DFT results

[DD-RSH-CAM] MgZn7Se8 (space group F-43m), Ca on Zn's site, an ordered alloy, on the 4b site with 4 Se neighbours at a mean 2.47 Å: shortest Ca–Se separation, defect charge +2 = 2.77 Å, Ca dopant offset from the lattice site at q = +2 = 1.89 Å, shortest Ca–Se separation, defect charge 0 = 2.73 Å, Ca dopant offset from the lattice site at q = 0 = 0.02 Å